DFT results

crystal & space group & method & volume [Å^3/atom] \\
\hline
Co3PtNi4 & Cm, no. 8 & EAM (force field) & 11 \\
Nb3Ru & Pm-3n, no. 223 & r2SCAN meta-GGA & 17 \\